Calculated properties

formula, symmetry, functional, result
CdGa2GeO6, P-3m1, r²SCAN+D3(BJ), crystallographic density Dx 6.043 g/cm^3; mean nearest-neighbour (NN) spacing 1.902 angstrom; a-axis lattice constant 3.065 angstrom; lattice parameter c 14.20 angstrom; average nearest-neighbor distance at the 6-coordinate Ge site 1.977 angstrom
Pd1 Si1 Ti1, "P63mc, #186", r2SCAN, crystallographic density Dx 6.644 g/cm^3; mean nearest-neighbour (NN) spacing 2.513 angstrom; a-axis lattice constant 4.119 angstrom; lattice parameter c 6.204 angstrom; average nearest-neighbor distance at the 7-coordinate Pd site 2.539 angstrom